Calculated properties

With PBE, we obtain for BaCo2SbAsO8 (space group R3) a crystallographic density Dx of 5.099 g/cm^3, a mean nearest-neighbor separation of 1.946 angstrom, a lattice parameter along the a axis of 5.099 angstrom and an average distance from the Sb site to its 4 nearest neighbors of 1.929 angstrom.